According to DD-r2SCAN, interstitial Mg in diamond cubic Si (space group Fd-3m) (in its lowest form at each charge) has a principal value of the isotropic elastic dipole tensor, P, for q = +2 and E$_F$ = E$_{VBM}$ (positive = expansive) of 8.5 eV.